Computed values

We ran r²SCAN on CsK2Fe8Te8 in Cm, monoclinic (remark: with spin-orbit coupling) and found that its energy above competing phases is 51 meV/atom.
We ran HSE06, with r²SCAN's spin-orbit correction on MgZnGe2As4 in I-4 (wavelength: 670, thickness: 2500, diameter: 30, bias: 5, gap: HSE06, bands: semilocal) and found that its calculated band gap in the photodiode is 1.09 eV.
We ran r²SCAN on Fe2NiH in Immm, orthorhombic and found that its net magnetic moment is 1.55 μB/atom.
When LaNiSb in F-43m, cubic is calculated with r²SCAN, the bulk modulus is 84 GPa.
We ran r²SCANh on PtSbAs in P2_13, cubic and found that its volume is 20.2 Å³/atom.
When COF2 in Cmcm, orthorhombic is calculated with rev-vdW-DF2, the net magnetic moment is 0.00 μB/atom.
When a (111)-oriented surface of clinometaborite (metaboric acid) is calculated with r²SCAN, the surface energy is 0.30 J/m2.
We ran Boltzmann equation in r²SCAN on ZnSb2 in P2_1/c, monoclinic (temperature: 300) and found that its mean lattice thermal conductivity at 300 K by the Boltzmann equation in r2SCAN is 6.65 W/(m K), its lattice thermal conductivity in its worst direction at 300 K by the Boltzmann equation in r2SCAN is 5.59 W/(m K), its ratio of the best direction's lattice thermal conductivity to the worst's at 300 K by the Boltzmann equation in r2SCAN is 1.53, its mean width of the phonons, as a share of their frequency, at 300 K by the Boltzmann equation in r2SCAN is 0.93 % and its share of the lattice thermal conductivity that is tunnelling between modes at 300 K by the Boltzmann equation in r2SCAN is 1.65 %.
We ran Boltzmann equation in r²SCAN, with In's mass set to 27 on Ag2InIrO4 in P-31m, trigonal (temperature: 300, grain: 50, mass of: In, mass: 27.0) and found that its share of the lattice thermal conductivity that is tunnelling between modes at 300 K by the Boltzmann equation in r2SCAN, with one element's mass changed is 2.06 %, its share of the heat-carrying phonons' scattering that is by four-phonon collisions at 300 K by the Boltzmann equation in r2SCAN, with one element's mass changed is 15.0 %, its free path beyond which half of the heat is carried at 300 K by the Boltzmann equation in r2SCAN, with one element's mass changed is 124.7 nm, its lattice thermal conductivity along a at 300 K by the Boltzmann equation in r2SCAN, with one element's mass changed is 18.99 W/(m K), its lattice thermal conductivity along b at 300 K by the Boltzmann equation in r2SCAN, with one element's mass changed is 18.99 W/(m K) and its lattice thermal conductivity along c at 300 K by the Boltzmann equation in r2SCAN, with one element's mass changed is 10.99 W/(m K).
When ScAsTe3 in Pnma, orthorhombic (temperature: 600, bands: hse06, carriers: holes, doping: 19) is calculated with strained cells' stresses (r²SCAN+rVV10), the longitudinal modulus, as AMSET was given it is 44 GPa.
We ran r²SCAN on TiMnB4 in P6/mmm, hexagonal and found that its density is 4.96 g/cm³, its energy above competing phases is 0 meV/atom, its cohesive energy is 6.15 eV/atom and its states at Fermi level is 0.13 per eV per atom.
We ran r²SCAN on Ba3BN3 in Cmcm, orthorhombic and found that its net magnetic moment is 0.00 μB/atom.
We ran r²SCAN+rVV10 on Pb3Sn in P6_3/mmc, hexagonal and found that its density is 10.44 g/cm³, its energy above competing phases is 64 meV/atom, its cohesive energy is 3.13 eV/atom and its states at Fermi level is 0.51 per eV per atom.
We ran r²SCAN on Ca2Bi2O7 in Imma, orthorhombic and found that its formation energy is -1.86 eV/atom.
We ran r²SCAN on Cu2ZnGeTeS3 in Cm, monoclinic and found that its shear modulus is 33 GPa and its Young's modulus is 86 GPa.
When Ga3GeSbAs2 in Imm2, orthorhombic is calculated with HSE06, the calculated least direct gap is 0.65 eV.
When AgCd2AlTe4 in I-4, tetragonal is calculated with r²SCAN, the net magnetic moment is 0.00 μB/atom.
We ran r²SCAN on RbAuH3 in I4/mmm, tetragonal and found that its electronic permittivity by r2SCAN is 5.08.
We ran anisotropic Eliashberg theory in r²SCAN on Ti7Al in P-6m2, hexagonal (spin-orbit: if heavy) and found that its superconducting temperature by anisotropic Eliashberg theory in r2SCAN, with any correction for spin-orbit coupling is 2.7 K.
We ran HSE06 on cubic trihafnium tetranitride and found that its net magnetic moment is 0.00 μB/atom.
When Na2ScIn3Te6 in R-3m is calculated with r²SCAN+rVV10, the formation energy is -0.84 eV/atom.
When Sn5Se7 in C2/m, monoclinic is calculated with r²SCAN+rVV10, the calculated band gap is 0.00 eV.
When Li3Mn3Sn2 in C2/m is calculated with r²SCAN, the shear modulus is 25 GPa and the Young's modulus is 65 GPa.
We ran Boltzmann equation in PBEsol on Tl2Ni2O7 in Fd-3m, cubic (temperature: 300) and found that its mean lattice thermal conductivity at 300 K by the Boltzmann equation in PBEsol is 5.48 W/(m K), its lattice thermal conductivity in its worst direction at 300 K by the Boltzmann equation in PBEsol is 5.48 W/(m K), its ratio of the best direction's lattice thermal conductivity to the worst's at 300 K by the Boltzmann equation in PBEsol is 1.00, its mean width of the phonons, as a share of their frequency, at 300 K by the Boltzmann equation in PBEsol is 1.84 % and its share of the lattice thermal conductivity that is tunnelling between modes at 300 K by the Boltzmann equation in PBEsol is 9.50 %.
We ran r²SCAN0 on Ca9Hg11O20 in P-1 and found that its volume is 21.7 Å³/atom.
We ran PBEsol, with HSE06's band energies on bismuth oxysulphide (Bi2O2S) in Pnnm, orthorhombic and found that its acoustic phonons' share of the electrons' resistance, to the nearest 5% is 0.00 %, its momentum relaxation time of electrons is 30 fs, its electron mobility from full matrix elements, along the best axis is 260 cm²/(V s), its size of the Seebeck coefficient with 10¹⁸ electrons per cm³, by that model is 270 μV/K, its electrons' density-of-states mass on HSE06's bands is 0.24 mₑ and its acoustic phonons' share of the holes' resistance, to the nearest 5% is 0.00 %.
We ran r²SCAN+rVV10 on CoWTe4 in P6_3/mmc, hexagonal and found that its density is 8.53 g/cm³, its energy above competing phases is 57 meV/atom, its cohesive energy is 4.00 eV/atom and its states at Fermi level is 0.26 per eV per atom.
We ran r²SCAN+rVV10 on Ba2SnSbO6(10-17) in R3m, rhombohedral and found that its surface energy is 0.94 J/m2.
When Ti6GaSbH2 in I4/mmm, tetragonal is calculated with r²SCAN, the volume is 13.8 Å³/atom.
When CaHf(BO3)2 in R-3, rhombohedral is calculated with r²SCAN, the volume is 11.2 Å³/atom.
We ran r²SCAN on LaTiSbO6 in P312, trigonal and found that its bulk modulus is 145 GPa.
When the (321) surface of Li4SiSb3 in Im-3m is calculated with r²SCAN (remark: perhaps lowered by a distortion), the surface energy is 0.07 J/m2.